DFT results

At the transition-state theory on ωB97M-V//r²SCAN+rVV10 with a CCSD(T) cluster correction level, the etch step (*CH2)(*O)2SiF + HF(g) → (*O)2SiF2 + *CH3 (HF breaking the Si-C back bond; CH2 in place of one of the site's O neighbours) on α-cristobalite SiO2(101) with 4.9 single Si-OH groups per nm² (1.63 nm² surface cell) (remark: r2SCAN+rVV10 missed its lab check on barriers) shows a lg(r/s⁻¹) per free surface site at 25 °C, starting from the gas at a pressure of 1 Torr of -29.7, a lg(r/s⁻¹) per free surface site at 250 °C, starting from the gas at a pressure of 1 Torr of -15.9, a lg(r/s⁻¹) per free surface site at 600 °C, starting from the gas at a pressure of 1 Torr of -8.5, a log10 of the rate constant (s⁻¹) from the adsorbed state at 25 °C of -29.2, a log10 of the rate constant (s⁻¹) from the adsorbed state at 250 °C of -11.2 and a log10 of the rate constant (s⁻¹) from the adsorbed state at 600 °C of -1.7. According to transition-state theory on rev-vdW-DF2//r²SCAN+rVV10, the etch step CH2F2(g) → CH2F (on 1 O) + F (on 2 Zn) (CH2F2 breaking its C-F bond) on bare amorphous InGaZnO4 (1.16 nm² cell) (remark: not checked against measurements; one patch of a glass that a learned potential made) has a log10 of the rate of passage through the TS in s⁻¹ per free site from the gas-phase reactant at 1 Torr and 25 °C of -10.3, a log10 of the rate of passage through the TS in s⁻¹ per free site from the gas-phase reactant at 1 Torr and 250 °C of -5.2, a log10 of the rate of passage through the TS in s⁻¹ per free site from the gas-phase reactant at 1 Torr and 600 °C of -2.2, a log10 of the rate constant in s⁻¹ for reaction from the adsorbed state at 25 °C of -9.6, a log10 of the rate constant in s⁻¹ for reaction from the adsorbed state at 250 °C of -0.1 and a log10 of the rate constant in s⁻¹ for reaction from the adsorbed state at 600 °C of 5.0. According to transition-state theory on rev-vdW-DF2//r²SCAN+rVV10, the etch step (*Si)(*SiF)2SiF + H2O(g) → (*Si)(*SiF)SiF(OH) + *SiHF (H2O breaking the Si-Si chain bond) on Si(110):F (1 F per top Si) (1.25 nm² surface cell) (remark: r2SCAN+rVV10 missed its lab check on barriers) has a log10 of the rate of passage through the TS in s⁻¹ per free site from the gas-phase reactant at 1 Torr and 25 °C of -36.3, a log10 of the rate of passage through the TS in s⁻¹ per free site from the gas-phase reactant at 1 Torr and 250 °C of -19.6, a log10 of the rate of passage through the TS in s⁻¹ per free site from the gas-phase reactant at 1 Torr and 600 °C of -10.6, a log10 of the rate constant in s⁻¹ for reaction from the adsorbed state at 25 °C of -31.7, a log10 of the rate constant in s⁻¹ for reaction from the adsorbed state at 250 °C of -13.0 and a log10 of the rate constant in s⁻¹ for reaction from the adsorbed state at 600 °C of -3.0. At the transition-state theory on RPBE//r²SCAN+rVV10 level, the reaction AlCH3(g) + H* → AlH(CH3)* (insertion in a surface bond) at a surface Si atom on 4H-SiC(0001):H (0.98 nm² surface cell) (remark: not checked against measurements) shows a log rate (base 10, s⁻¹ per free site) with the gas at 1 Torr as the initial state, at 1100 °C of -0.4, a log rate (base 10, s⁻¹ per free site) with the gas at 1 Torr as the initial state, at 1350 °C of 0.2 and a log rate (base 10, s⁻¹ per free site) with the gas at 1 Torr as the initial state, at 1600 °C of 0.6. According to transition-state theory on RPBE//r²SCAN+rVV10, the etch step (*Ge)(*Si)(*SiCl)GeCl + HCl(g) → (*Ge)(*SiCl)GeCl2 + *SiH (HCl breaking the Ge-Si back bond) on Cl-terminated Si0.5Ge0.5(100)-(2×1) with one Cl per dimer atom (at the Ge that starts bonded to Cl at 2.16, Si at 2.41, Si at 2.47 and Ge at 2.44 Å, whose 2.41 Å bond breaks, 1.22 nm² cell) (remark: r2SCAN+rVV10 missed its lab check on barriers; a higher saddle may lie on the way; a lower path may exist; one random arrangement of the alloy; other bonds change too) has a log10 of the rate of passage through the TS in s⁻¹ per free site from the gas-phase reactant at 1 Torr and 25 °C of -37.5, a log10 of the rate of passage through the TS in s⁻¹ per free site from the gas-phase reactant at 1 Torr and 250 °C of -20.3 and a log10 of the rate of passage through the TS in s⁻¹ per free site from the gas-phase reactant at 1 Torr and 600 °C of -11.0. At the transition-state theory on rev-vdW-DF2//r²SCAN+rVV10 level, the reaction H2O(g) → OH* + H* (dissociative adsorption) at two bonded surface atoms (bare Ge and bare Ge) on otherwise hydrogen-covered germanium (110) surface (1.36 nm² surface cell) (remark: r2SCAN+rVV10 missed its lab check on barriers) shows a log rate (base 10, s⁻¹ per free site) with the gas at 1 Torr as the initial state, at 300 °C of -2.7, a log rate (base 10, s⁻¹ per free site) with the gas at 1 Torr as the initial state, at 400 °C of -2.0, a log rate (base 10, s⁻¹ per free site) with the gas at 1 Torr as the initial state, at 500 °C of -1.4, a log10 of the rate constant in s⁻¹ from the adsorbed state at 300 °C of 3.3, a log10 of the rate constant in s⁻¹ from the adsorbed state at 400 °C of 4.6 and a log10 of the rate constant in s⁻¹ from the adsorbed state at 500 °C of 5.6. At the transition-state theory on r²SCAN+rVV10 level, the reaction N-AlMe2* + NH2 → N-AlMe(CH2)* + NH3 (hydrogen abstraction by a radical; following N-H* + AlMe3 → N-AlMe2* + CH4; the grafted Al is bonded to one N and one NH2 of the surface) on AlN(10-10) slab whose top Al atoms each carry one NH2 and whose top N atoms each carry one H (0.93 nm² supercell) (remark: not checked against measurements) shows a lg(r/s⁻¹) per vacant site for reaction from the gas phase at 100 °C and 1 Torr of 4.1, a lg(r/s⁻¹) per vacant site for reaction from the gas phase at 200 °C and 1 Torr of 3.9, a lg(r/s⁻¹) per vacant site for reaction from the gas phase at 300 °C and 1 Torr of 3.8, a lg(r/s⁻¹) per vacant site for reaction from the gas phase at 400 °C and 1 Torr of 3.8, a log10 of the rate constant (s⁻¹) for reaction from the adsorbed state at 100 °C of 10.4 and a log10 of the rate constant (s⁻¹) for reaction from the adsorbed state at 200 °C of 10.5. According to transition-state theory on RPBE//r²SCAN+rVV10, the reaction N-SiCl3* + NH3 → N-SiCl2(NH2)* + HCl (co-reactant's ligand exchange; following N-H* + SiCl4 → N-SiCl3* + HCl; the grafted Si is bonded to one NH of the surface) on β-Si3N4(0001) substrate with reactive-site densities of 6.0 NH2/nm² and 6.0 NH/nm² (1.50 nm² surface cell) (remark: r2SCAN+rVV10 missed its lab check on barriers; the products lie above the transition state) has a log rate (base 10, s⁻¹ per free site) with the gas at 1 Torr as the initial state, at 100 °C of -8.3, a log rate (base 10, s⁻¹ per free site) with the gas at 1 Torr as the initial state, at 200 °C of -6.3, a log rate (base 10, s⁻¹ per free site) with the gas at 1 Torr as the initial state, at 300 °C of -4.9 and a log rate (base 10, s⁻¹ per free site) with the gas at 1 Torr as the initial state, at 400 °C of -4.0. According to transition-state theory on HSE06-D3(BJ)//r²SCAN+rVV10, the reaction SiH4(g) → SiH3* + H* (dissociative adsorption; SiH3 goes to the Sn atom and H to the Ge atom) at neighbouring atoms of two dimers in one row (bare Ge and bare Sn) on clean Ge(001)-2×1 (2.56 nm² cell) (remark: r2SCAN+rVV10 missed its lab check on barriers) has a log rate (base 10, s⁻¹ per free site) with the gas at 1 Torr as the initial state, at 300 °C of -0.7, a log rate (base 10, s⁻¹ per free site) with the gas at 1 Torr as the initial state, at 400 °C of -0.2, a log rate (base 10, s⁻¹ per free site) with the gas at 1 Torr as the initial state, at 500 °C of 0.3, a log10 of the rate constant in s⁻¹ from the adsorbed state at 300 °C of 4.8, a log10 of the rate constant in s⁻¹ from the adsorbed state at 400 °C of 5.9 and a log10 of the rate constant in s⁻¹ from the adsorbed state at 500 °C of 6.6.